Calculated properties

Formula; Method; Remark; log10 k_fwd (s⁻¹) at 200 °C; log10 k_fwd (s⁻¹) at 300 °C; log10 k_fwd (s⁻¹) at 400 °C; lg(k_rev/s⁻¹) at 300 °C
Mo(NH)Br*-to-Mo(HBr)N* conversion on Mo/N-terminated beta-Mo2N(001); harmonic transition-state theory on RPBE//rev-vdW-DF2; "a lower path, on which other bonds change too, may exist; only an estimate, as no saddle converged"; -10.9; -6.6; -3.5; 12.4